Computed values

According to TASK, near-interfacial C_i defect in an a-Al2O3/a-InGaZn4O7 stack (3.5 Å into the amorphous InGaZn4O7 from interface 2, bonded to 3 O at charge +4, bonded to 1 In + 2 O at charge +2) (remark: one site in one model; shallow levels aren't counted; includes a wider rearrangement of the stack) has a stable defect charge at E_F − E_V = 0, with E_V that of a-InGaZn4O7 of 4 e and a thermodynamically stable charge state for E_F at the a-InGaZn4O7 CBM of 2 e.

At the TASK level, Ge_Hf point defect close to the interface of amorphous HfO2 on amorphous InGaZn4O7 (layer: amorphous HfO2, distance from interface 1: 1.1 Å, bonded atoms: 5 O) (remark: one site in one model; shallow levels aren't counted; includes a wider rearrangement of the stack) shows a stable defect charge at E_F − E_V = 0, with E_V that of a-InGaZn4O7 of 2 e and a thermodynamically stable charge state for E_F at the a-InGaZn4O7 CBM of 0.00 e.